Simulation summary

Compound	Symmetry	Functional	Remark	Effective mass of electrons [m0]
Rb2GaH5	#107	PBEsol	doubtful	0.80